r²SCAN+SOC run on monoclinic Ba2Sb2O2Se3 [C2/m] (remark: The undoped crystal's own electrons and holes change the coefficient by 10 μV/K or more up to 10¹⁸ per cm³ at 900 K, and the second set's often at heavier doping and lower temperature too. Those values hang on the gap, and on giving electrons and holes the same relaxation time. r2SCAN usually makes a gap too narrow. HSE06 gives these bands a gap of 1.39 eV) finished: undoped carriers of each sign (600 K) = 2e+15 per cm³, undoped carriers of each sign (900 K) = 1.4e+17 per cm³
HSE06 run on rhombohedral BaSrSeS [R3m] finished: electronic permittivity = 4.51, refractive index = 2.12, birefringence = 0.001, reflectance below the gap = 0.129, electronic polarisability = 16.2 Å³ per formula unit